First-principles data

| crystal | symmetry | functional | remark | maximum zone-center phonon frequency (no LO-TO splitting) [cm^-1] |
|---|---|---|---|---|
| Ga3AlSbAs3 | P3m1 | optB88-vdW | without LO-TO splitting | 345 |
| K2Pb2Se3 | C2/m | PET-OMat-S (machine-learned potential) | without LO-TO splitting | 150 |